## CAS2 (P-3, no. 147)
r2SCAN+rVV10 results
E$_{f}$: -3.28 eV/atom
experiment: CaAl2Si2O8 (triclinic, P-1): formation enthalpy = -4229.1 kJ/mol (298.15 K)

## Sn$_{2}$GeSi (R3m, no. 160), +1.5% equibiaxial strain in (0001)
TPSS results
computed band gap: 0.00 eV